Calculated properties

[GGA-PBE] S2 Se3 Sn6 Te1 (Cm, No. 8): Sn-site bond distance averaged over the first neighbor shell = 3.033 Å